First-principles data

orthorhombic YIrSn (Pnma, #62), structure optimized with r2SCAN, axes chosen so that c > a > b / PBEsol / mean Fermi velocity: 5.09 ×10⁵ m/s
epsilon-Cu3Sn (Pmmn), r2SCAN structure, axes a < c < b / PBEsol / mean Fermi velocity: 10.7 ×10⁵ m/s